According to Boltzmann equation in the hybrid HSE06, with Sr's mass set to 40.1, SrPtO₃ in Cmcm, No. 63 (temperature: 300, mass of: Sr, mass: 40.1) has a mean lattice thermal conductivity at 300 K by the Boltzmann equation in HSE06, with one element's mass changed of 31.08 W/(m K), a lattice thermal conductivity in its best direction at 300 K by the Boltzmann equation in HSE06, with one element's mass changed of 56.92 W/(m K), a lattice thermal conductivity in its worst direction at 300 K by the Boltzmann equation in HSE06, with one element's mass changed of 12.65 W/(m K), a ratio of the best direction's lattice thermal conductivity to the worst's at 300 K by the Boltzmann equation in HSE06, with one element's mass changed of 4.50, a mean lattice thermal conductivity with one isotope of each element at 300 K by the Boltzmann equation in HSE06, with one element's mass changed of 31.37 W/(m K) and a mean width of the phonons, as a share of their frequency, at 300 K by the Boltzmann equation in HSE06, with one element's mass changed of 0.65 %.

According to r²SCAN, the (130) Sc₄SiS₂ surface in Cmcm, No. 63 has a surface energy of 0.95 J/m2.

At the r²SCAN level, Cu₂MnTe₃ in P2₁/m, No. 11 shows a width of the hyperbolic range of photon energy of 0.00 eV, a chroma C* of 4, a lightness L* of 61, a redness a* of 0.00, a yellowness b* of -4 and a least plasma energy over polarisations of 1.27 eV.

According to r2SCAN+rVV10, Sr₂TeCl₂ in P3̄m1, No. 164 has a shear modulus of 18 GPa and a Young's modulus of 47 GPa.

According to r²SCAN, the (001) surface of Ba4P2O in Cmce has a surface energy of 0.51 J/m2.

At the r²SCAN level, the (111) Fe₃Ir surface in P4/mmm, No. 123 shows a surface energy of 2.54 J/m2.

At the r²SCAN level, marokite (CaMn₂O₄) shows a magnetic moment of 0.00 μB/atom.

According to r2SCAN+rVV10, the (10-3) surface of Bi3SbS6 in P21/m has a surface energy of 0.32 J/m2.